DFT results

## AlCu (C2/m), point defect Al_i, cell_angle_beta 125
r2SCAN + transition-state theory with r2SCAN vibrations results
remark: this method missed its lab check on diffusion in compounds; its lowest form is Al on Cu's site plus Cu interstitial
log₁₀ of the defect's own diffusivity parallel to b (cm²/s, not multiplied by defect concentration) at 300 °C: -10.3

## gas-phase dissociative electron attachment e⁻ + ZnMe(nPr) → Zn(nPr) + CH3⁻
B2GP-PLYP-D3(BJ)//ωB97X-D3(BJ) results
remark: not checked against measurements
thermochemical reaction threshold ΔE(0 K): 3.04 eV

## hydroxylated α-cristobalite SiO2(101) with 4.9 single silanols per nm², etch step (*O)2SiF2 + HF(g) → (*O)SiF3 + *OH (HF breaking the Si-O back bond; once the site has reacted with 1 HF), lateral cell area of 1.63 nm²
ωB97M-V//r2SCAN+rVV10 with a CCSD(T) cluster correction results
remark: not checked against measurements
adsorption energy before reaction (negative if bound): -0.57 eV
reaction energy with the separated reactants as the zero of energy: -0.20 eV

## surface reaction SiH_ads → H_ads + Si_ads on the Si termination of PtSi(011) (unit cell with b < a < c)
optB88-vdW//rev-vdW-DF2 results
remark: not checked against measurements
reaction energy E_rxn, non-interacting separate adsorbates: -0.29 eV

## (0001) surface of β-Si3N4 covered by 6.0 NH2 and 6.0 NH per nm², reaction N-H* + N-SiH3* → (N)2SiH2* + H2 (later ligand exchange; following N-H* + SiH3(NiPr2) → N-SiH3* + HNiPr2; the grafted Si is bonded to one NH of the surface), 1.50 nm² slab cell
ωB97M-V//r2SCAN+rVV10 with a CCSD(T) cluster correction results
remark: not checked against measurements
ΔE_rxn (separated products): 0.00 eV
E_rxn, adsorbed final state, no desorption: -0.08 eV
energy of desorption of the gaseous product: 0.08 eV

## gaseous GaMe(vinyl), name: methyl(vinyl)gallium
PBE0-D3(BJ)//ωB97X-D3(BJ) results
remark: not checked against measurements
vertical ionisation energy (VIE): 7.09 eV
adiabatic IP: 5.96 eV
VEA: 0.55 eV
EA (adiabatic): 1.05 eV
VDE of the anion: 1.37 eV

## H-terminated Si(100)-(2×1) (one H per dimer atom), band of the N-C stretch of CH2 bonded to C and N (mixed with the N-C stretch of CH3 bonded to N; skeletal bend at Si bonded to N and three Si; one mode per cell) at the reacting site after the step Si-H* + Hf(NEtMe)4 → Si-NEtMe* + HfH(NEtMe)3, lateral cell size 1.2 nm²
rev-vdW-DF2 results
remark: not checked against measurements; the product may have lower forms
IR intensity per cell with the field normal to the surface: 1.6 km/mol

## divacancy formed by removing two adjacent Se atoms from the same plane of a free-standing InSe monolayer
rev-vdW-DF2 results
remark: not checked against measurements
formation energy in the neutral charge state (μ_Se from bulk Se): 4.01 eV
formation energy at q = 0 under indium-rich conditions: 2.23 eV
formation energy at q = 0 under selenium-rich conditions: 4.01 eV

## non-crystalline InGaZnO4, O atom (neighbours Ga at 1.86 Å (which has 4 O), Ga at 1.88 Å (4 O), Zn at 2.05 Å (5 O)), no defects, quench #1, broadening = 1 eV, energy calibrated to expt. ZnO peak
r2SCAN with half a core hole results
remark: not checked against measurements; a learned potential made the glass
O K-edge XANES peak height (absolute cross section, peak 1 of 3): 1.04 Mb
oxygen K-edge photoabsorption cross section at peak 2 of 3: 0.96 Mb
peak absorption cross section σ_peak at the oxygen K edge (3rd peak out of 3): 0.87 Mb

## adlayer of RuCp on Al-terminated RuAl(100), simulation cell of 1.61 nm² in the surface plane
rev-vdW-DF2 results
remark: the program warned about an electronic state
Φ at 4.3 adsorbates per nm²: 3.90 eV
Bader net charge per adsorbed species (mean) at 4.3/nm²: -1.39 e

## gas-phase reaction Ge(NMe2)3(OH) → Ge(NMe2)2(OH) + NMe2
a collision-limit estimate on ωB97M(2)//PBE0-D3(BJ) results
remark: not checked against measurements
maximum possible log10 k∞ at 200 °C, k∞ in s⁻¹: -14.6
maximum possible log10 k∞ at 300 °C, k∞ in s⁻¹: -8.5
maximum possible log10 k∞ at 400 °C, k∞ in s⁻¹: -4.2

## Au (Fm-3m), Sb on Au's site at the intrinsic stacking fault on (111)
RPBE on rescaled r2SCAN geometries (VASP) results
remark: not checked against measurements
segregation energy at the site closest to the fault plane (negative = bound): -0.088 eV